Computed values

Within HSE06+D3, C6Cl4O2 (space group P21/c) (-0.75% biaxial strain in the (001) plane) is found to have a theoretical band gap E_g of 2.56 eV.
Ag₂Cu₇ (space group P3̄1m) was studied in r2SCAN, where its theoretical band gap E_g equals 0.00 eV.
K3TeO3F3 (space group R3) was studied in HSE06, where its theoretical band gap E_g equals 4.73 eV.
B1 yttrium monocarbide was studied in HSE06, where its theoretical band gap E_g equals 0.00 eV.
CaSb4 (space group P21/c) was studied in HSE06, where its theoretical band gap E_g equals 0.67 eV.
AlGaIn₂S₄ (space group I4̄) was studied in HSE06, where its theoretical band gap E_g equals 2.25 eV.
Within r2SCAN, C10H12Cl2CuN4O2 (space group P-1) is found to have a theoretical band gap E_g of 1.29 eV.
BeHg₃Te₄ (space group R3m) was studied in HSE12, where its theoretical band gap E_g equals 0.78 eV.